{"compound": "NiCu2Al(100) surface", "space_group": "I-4m2", "system": "9.1 Å film", "method": "MS-PBEl", "calculated band gap E_g [eV]": 0.00}
{"compound": "Mg3Zn5CdSe9", "space_group": "P31m", "method": "PET-MAD-S 1.6 (machine-learned potential)", "polycrystalline shear wave velocity [km/s]": 2.243, "Debye temperature from elastic wave velocities [K]": 257.1}
{"compound": "SrMgAu2Ge2", "space_group": "P-3m1", "method": "DFT-PBEsol", "volume [Å³/atom]": 20.7}
{"compound": "W3MoSSe7", "space_group": "Pm", "system": "neutral selenium monovacancy (site 6 of 7), 24-atom cell", "method": "DFT-HSE06", "calculated largest energy gap near the Fermi level [eV]": 0.612, "calculated HOMO-LUMO gap [eV]": 0.612}
{"compound": "MgZr4Rh5(101) surface", "space_group": "P4/mmm", "system": "12.7 Å film", "method": "DFT-HSE06", "vacuum work function [eV]": 3.38}
{"compound": "Co4Ni3Pt3", "space_group": "Cmmm", "method": "PET-OMat-S (machine-learned potential)", "G_H [GPa]": 93.18, "Hill Young's modulus E_H [GPa]": 238.2, "ω_max(Γ) of the simulation cell [1/cm]": 249.0, "ΔE_mix vs. I4/mmm Co2Pt3 and I4/mmm Co2Ni3 [meV atom⁻¹]": -32.53, "ν_H": 0.278, "polycrystalline longitudinal sound velocity [km/s]": 4.765}
{"compound": "Sc4ZnN3", "space_group": "P6_3/mmc", "system": "yttrium substitutional on scandium (6-fold site), 12.5% Y", "method": "DFT-HSE06", "DOS within ~0.4 eV of E_F [states/eV per atom]": 0.286}
{"compound": "Zr3GeO8", "space_group": "I-42m", "system": "Mg substituting for Zr (8-fold site), 1 in 6", "method": "DFT-r2SCAN", "unit cell dimension a [Å]": 5.062, "lattice parameter c [Å]": 10.28, "mean dopant–neighbour distance over the 8 closest atoms [Å]": 2.243, "atomic volume change ΔΩ/Ω_0 [%]": -0.336}
{"compound": "CoPt2Ni(10-10) surface", "space_group": "R-3m", "system": "7.7 Å film", "method": "DFT-r2SCAN", "net magnetic moment μ [μ_B/atom]": 0.91}
{"compound": "BSF", "space_group": "Amm2", "system": "neutral interstitial sulfur, 24-atom cell", "method": "rVV10", "largest displacement of a host atom [Å]": 1.025}
{"compound": "Sc3Au2AlZn3", "space_group": "Cm", "method": "HISS+SOC", "calculated band gap E_g [eV]": 0.00}
{"compound": "Cd5SSe4", "space_group": "I-4", "system": "(100) surface, 4.8 Å film", "method": "DFT-HSE06", "calculated band gap E_g [eV]": 2.57}